Simulation summary

Within RPBE on rescaled PBEsol geometries, a freestanding 0.73 nm thick membrane with (110) surface orientation, made of Co (Fm-3m, #225) (6 ML thick) is found to have a maximum atomic magnetic moment of 1.86 Bohr magnetons, a min. on-site moment μ_min (negative if antiparallel to μ_max) of 1.65 Bohr magnetons and a summed site magnetic moments Σm_i per 6-atom cell of 10.46 Bohr magnetons. Within r2SCAN meta-GGA, a freestanding 0.66 nm thick membrane with (100) surface orientation, made of CoSi (P2_13, #198) (12 atomic layers thick, Co/Si termination on both sides, each cut 0.87 Å above the adjacent Co/Si layer, ordered N adsorption on the top side at a coverage of 5.2 atoms/nm²) (remark: magnetic here, unlike the bulk, perhaps spuriously; functionals differ widely on its moments) is found to have a maximum atomic magnetic moment of 0.85 Bohr magnetons, a min. on-site moment μ_min (negative if antiparallel to μ_max) of -0.04 Bohr magnetons and a summed site magnetic moments Σm_i per 13-atom cell of 3.61 Bohr magnetons. Within PBEsol on rescaled r2SCAN geometries, a free-standing [0001] nanowire (d = 0.87 nm) of WC (P-6m2, #187) (16 atoms per unit cell, composition W8C8) is found to have a maximum atomic magnetic moment of 0.10 Bohr magnetons, a min. on-site moment μ_min (negative if antiparallel to μ_max) of -0.05 Bohr magnetons and a summed site magnetic moments Σm_i per 16-atom cell of 0.05 Bohr magnetons. Within RPBE on rescaled r2SCAN geometries, a free-standing [111] nanowire (d = 0.94 nm) of TiN (Fm-3m, #225) (54 atoms per unit cell, composition Ti27N27) (remark: functionals differ widely on its moments) is found to have a maximum atomic magnetic moment of 0.32 Bohr magnetons, a min. on-site moment μ_min (negative if antiparallel to μ_max) of -0.02 Bohr magnetons and a summed site magnetic moments Σm_i per 54-atom cell of 3.93 Bohr magnetons. Within r2SCAN meta-GGA, a free-standing 0.95 nm thick (11-20) film of Ru (P63/mmc) (7 atomic layers) (remark: magnetic here, unlike the bulk, perhaps spuriously; functionals differ widely on its moments) is found to have a maximum atomic magnetic moment of 1.05 Bohr magnetons, a min. on-site moment μ_min (negative if antiparallel to μ_max) of -0.02 Bohr magnetons and a summed site magnetic moments Σm_i per 14-atom cell of 4.36 Bohr magnetons. A free-standing 0.96 nm diameter [100] nanowire of CoAl (Pm-3m) (18 atoms per repeat, as Al9Co9) was studied in r2SCAN on rescaled PBEsol geometries, where its maximum atomic magnetic moment equals 1.65 Bohr magnetons, its min. on-site moment μ_min (negative if antiparallel to μ_max) equals -1.20 Bohr magnetons and its summed site magnetic moments Σm_i per 18-atom cell equals 2.24 Bohr magnetons.